Simulation summary

r2SCAN run on Ni₅Zn₂GeB₂ (space group P4/mbm) finished: real part of the relative permittivity at 633 nm = -4.2, Im(ε) at 633 nm = 15